Simulation summary

At the vdW-DF2 level, MgN$_8$Si$_2$Sn$_2$Zn$_3$ in No. 5 shows an electron effective mass m* of 0.21 m0. At the r2SCAN level, AlGaInPSb$_2$ in No. 20 shows an electron effective mass m* of 0.07 m0. At the PBEsol level, Ga$_3$O$_6$Sc in No. 146 shows an electron effective mass m* of 0.31 m0. At the LDA level, Bi$_2$Se$_3$Te$_3$Y$_2$ in No. 8 shows an electron effective mass m* of 0.19 m0. At the PBE+D3(BJ) level, a sheet of BiSb3Se2Te4 in Pm (1 layer) shows an electron effective mass m* of 0.10 m0. According to PBEsol, Br$_2$Cl$_3$Cs$_2$IPb$_2$ in No. 69 has an electron effective mass m* of 0.20 m0. At the PBEsol level, Al$_2$Bi$_3$LaO$_{12}$Sc$_2$ in No. 81 shows an electron effective mass m* of 0.39 m0. According to r2SCAN+D4, a freestanding sheet of Sb$_2$SeTe$_2$ in No. 160 (1L) has an electron effective mass m* of 0.12 m0. At the PBEsol level, a freestanding sheet of ordered WS$_{1.5}$Se$_{0.5}$ in No. 8 (1L) shows an electron effective mass m* of 0.39 m0. At the r2SCAN+rVV10 level, GeSn2S3Se3 in Cm shows an electron effective mass m* of 0.38 m0. At the PBEsol level, CaGaO$_6$SrTa in No. 82 (remark: doubtful) shows an electron effective mass m* of 1.96 m0. According to vdW-DF, AlAs$_4$Ga$_3$InP in No. 8 has an electron effective mass m* of 0.06 m0. According to PBEsol, GeSi$_4$Sn in No. 8 (remark: doubtful: the gap is so narrow that the bands may be inverted) has an electron effective mass m* of 0.26 m0. According to PBE, ordered SrSe$_{0.25}$S$_{0.75}$ in No. 221 has an electron effective mass m* of 0.41 m0. According to r2SCAN+rVV10, LiNaO$_6$Ta$_2$ in No. 65 has an electron effective mass m* of 0.45 m0. According to PBE+D3, a freestanding sheet of P-AuBr (thickness of 2 layers) has an electron effective mass m* of 1.04 m0. According to RPBE+D3, Bi$_2$S$_2$Se in No. 10 has an electron effective mass m* of 0.18 m0. According to PBE, Al$_4$Li$_3$NaO$_8$ in No. 5 has an electron effective mass m* of 0.46 m0. According to PBE, BiBr$_9$Cl$_3$Cs$_4$Nb in No. 8 (remark: doubtful) has an electron effective mass m* of 3.66 m0. According to r2SCAN, Cd$_4$HgSe$_2$Te$_3$ in No. 44 has an electron effective mass m* of 0.06 m0. At the GLLB-SC level, GeN$_4$SiSn in No. 11 shows an electron effective mass m* of 0.28 m0. At the GLLB-SC level, ordered MoSe$_{1.5}$Te$_{0.5}$ in No. 8 (remark: doubtful) shows an electron effective mass m* of 0.52 m0. According to PBE+D3(BJ), HfS$_8$SnZr$_2$ in No. 8 has an electron effective mass m* of 0.53 m0. According to LDA, InO$_3$Sc in No. 148 has an electron effective mass m* of 0.44 m0.